Calculated properties

| Crystal | Symmetry | Case | Method | Remark | Result |
|---|---|---|---|---|---|
| α-SnO | P4/nmm | interstitial Cr | r²SCAN+rVV10 | a lower state may be missing | unpaired electron count at charge +1 3; local magnetic moment on the Cr atom in charge state +1, within its PAW sphere 2.71 Bohr magnetons |
| fourth transition state in the aqueous cleavage of the Zr-O bond of ZrF3-OZr(OH)3 (a cluster model of ZrO2) by H2O2 (keeping its O-O bond) | - | 3 further explicit waters, etchant at 1 mol/L, a path on which the metal first binds the new group; at this point: 2 H transfers | B3LYP-D4/C-PCM | - | length of the Zr–O bond to the leaving group 2.277 Å; imaginary frequency magnitude 497 cm⁻¹ |
| amorphous In-Ga-O with In:Ga = 1:1 | - | Ga atom (bonded to 4 O at 1.82 to 1.86 Å), pristine, quenched model 3 | r²SCAN with semicore states | such values missed their lab check; a learned potential made the glass | ⁷¹Ga C_Q 14.8 MHz |
| dinickel silicide | Pnma | bound C–vacancy pair, with the vacancy on the Ni site,, the lowest of the inequivalent Ni sites, C next to 3 Ni and 3 Si, including the vacancy's formation, C taken from diamond, removed Ni referred to the pure element | r²SCAN+rVV10 on rescaled r²SCAN geometries | not checked against measurements | E_sol (no ZPE) 3.66 eV |
| •Si≡C3 defect near the Al2O3/4H-SiC(0001) interface | - | 0.8 Å into the 4H-SiC from interface 1, the Si face, (0001), of 4H-SiC against Al2O3, total charge 0, reaction: Si-H → bare Si + H in a nearby bond | HSE06 + transition-state theory with a kT/h prefactor | one path at one site in one model; the bonds that change differ from those named; this method missed its lab check | log10(kf/s⁻¹) with zero-point energy correction at 125 °C -41.0; log10(kf/s⁻¹) with zero-point energy correction at 400 °C -18.7; log10 kr (s⁻¹, ZPE-corrected, T = 125 °C) 7.6; log10 kr (s⁻¹, ZPE-corrected, T = 400 °C) 10.0 |
| cobalt at the coincidence-lattice interface of copper (111) with the tantalum-terminated (0001) face of WC-type TaN | - | one solute atom per 0.66 nm², with TaN strained -0.6% and -0.6% to fit a 4:3 surface-cell match at 30° rotation | r²SCAN | this method missed its lab check; an idealized interface, with no sites tried inside the TaN; the host has moments that may be an artifact; the conductor would break within itself first | Rice-Wang change in work of separation per solute atom, solute on the TaN fracture surface (negative if embrittling) -0.12 eV; shift in the work of separation per unit interface area due to segregation, for cleavage leaving the solute on TaN -0.03 J/m² |
| wurtzite Zn0.67Mg0.33O with 8.33% Be on the cation sublattice | - | fully relaxed, one Zn28Mg16Be4O48 SQS, lowest unconstrained polarization switching pathway found for 48 f.u. | r²SCAN+rVV10 | - | transition-state volume per cation 22.81 Å³; c/a (TS) 1.578; calculated energy band gap (at the transition state) 2.20 eV |
| Ti(NH)Br3* dissociation into TiBr3* and NH* on the N/Ti-terminated TiN(100) surface | - | - | rev-vdW-DF2 | this method puts whole depositions too far uphill | reaction energy for separately adsorbed reactants and products 2.01 eV |
| cubic diamond (carbon) | - | point defect V_C, total magnetization (μB): 3 for q = -1, 2 for q = -2 | HISS | such values missed their lab check | 0 K emission peak width (FWHM) for capture of a CBM electron by the -1 charge state 0.21 eV; PL FWHM (0 K, hole capture, initial charge -2) 0.21 eV |
| bare Mo(110) | - | reaction RuCpEt(CO)2 → Ru(C5H5)(CO)2* + Et* (RuCpEt(CO)2 = dicarbonyl(cyclopentadienyl)(ethyl)ruthenium), 1.12 nm² cell, gas at 10 Pa | transition-state theory on rev-vdW-DF2//r²SCAN+rVV10 | this method missed its lab check on sticking probabilities; with estimated vibrations | base-10 logarithm of the unimolecular rate constant from the adsorbed state in s⁻¹ at 250 °C 8.4 |
| C dangling bond (backed by three Si) near the interface of nitrided SiO2 on 4H-SiC(11-20) | - | 0.7 Å into the 4H-SiC from interface 2, total charge 0, reaction: C• + H2 → C-H + H | HISS | one path at one site in one model; the same calculation in HSE06 missed its lab check | energy change from the isolated neutral dangling bond and gaseous H2 to the initial state 0.03 eV; apparent reaction barrier measured from the isolated neutral dangling bond and gaseous H2 0.68 eV; energy change from the isolated neutral dangling bond and gaseous H2 to the final state 0.08 eV; ΔE_rxn (separated reactants → separated products) 0.05 eV |
| gas-phase insertion Pt(CH3)2(cod) + SiCl2 → Pt(SiCl2CH3)(CH3)(cod) | - | cod: 1,5-cyclooctadiene | ωB97X-D3(BJ) | - | change in entropy from reactants to products at 298 K and 1 bar -174.6 J/(mol K); vibrational zero-point term in ΔrH 6.9 kJ/mol |
| alpha-Al2O3 | R-3c | Mo on Al's site, in its lowest form at each charge | r²SCAN | not checked against measurements | (-/0) defect level above the top of the valence band 5.98 eV; pressure coefficient of the (0/-1) transition level relative to the valence band maximum 11 meV/GPa; linear pressure coefficient of E_CBM − ε(0/-1) 39 meV/GPa |
| the aqueous reaction H2O2 + Sn(OH)3(OSn(OH)3) → Sn(OH)3(OOH) + Sn(OH)4 | - | undissociated molecules at 1 mol/L in pure water, no explicit solvent | ωB97M-V/SMD//B3LYP-D4 | checked against only a few measurements | ΔrG(25 °C) 8.7 kJ/mol; electronic energy of reaction 29.5 kJ/mol |
| amorphous InGaZnO4 of low density (4.75 g/cm³) | - | Ga atom (neighbours O at 1.81, 1.89 and 1.97 Å; H at 1.53 Å; nearest metal In at 3.09 Å; 1.53 Å from the defect) at interstitial H (charge -1; as H on metal; nearest metals Ga at 1.5 Å, Ga at 3.2 Å and In at 4.0 Å) | LAK ΔSCF on r²SCAN geometries | not checked against measurements; a learned potential made the glass; usually not the lowest form at this charge; without the cell's charged background, about 0.2 eV higher per unit of positive charge | ΔEB(Ga 2p) with respect to the pristine-film Ga average -0.06 eV |
| the reaction CH2C(C)CH* → CH2CC* + CH* on Al-terminated RuAl(100) precovered with 1.9 tmm per nm² | - | 1.07 nm² cell, tmm: trimethylenemethane | RPBE//rev-vdW-DF2 | not checked against measurements | reaction energy for separately adsorbed reactants and products 0.23 eV |